Calculated properties

r²SCAN predicts that Cu3AsTe4 [Pmn21] has a bulk modulus of 56 GPa.

r²SCAN gives Ca4MgSn3 [I4/mcm] a bulk modulus of 40 GPa.

r²SCAN gives CaPdF4 [I4/mcm] a bulk modulus of 86 GPa.

r2SCAN+rVV10 predicts that GeBr2 [Pnma] has a bulk modulus of 11 GPa.

r2SCAN+rVV10 gives SnSbTe3 [P21/m] a bulk modulus of 34 GPa.

r²SCAN gives Mn3SnC [Pm-3m] a bulk modulus of 95 GPa.

r²SCAN gives FePd7 [I4/mmm] a bulk modulus of 185 GPa.

r²SCAN gives Ti2CoAl3 [P4/mmm] a bulk modulus of 133 GPa.

r²SCAN predicts that ThPaN2 [P4/mmm] has a bulk modulus of 206 GPa.

r²SCAN gives MgMoN2 [P-6m2] a bulk modulus of 262 GPa.

r²SCAN gives BaGeN2 [Cmce] a bulk modulus of 96 GPa.

r²SCAN predicts that Co3Ni2Ir [Amm2] has a bulk modulus of 238 GPa.

r²SCAN gives Y12O12(CN2)4TeSe [P-3m1] a bulk modulus of 123 GPa.

r2SCAN+rVV10 gives Mn2Ga2Se5 [P-3m1] a bulk modulus of 42 GPa.

r2SCAN+rVV10 predicts that Se2S7 [P31] has a bulk modulus of 11 GPa.

r²SCAN gives ScTlB [R-3m] a bulk modulus of 93 GPa.